Computed values

Crystal & Symmetry & Functional & me* [m_e] \\
\hline
Sn₂HfS₂Se₄ & C2/m, #12 & HLE17 & 0.91 \\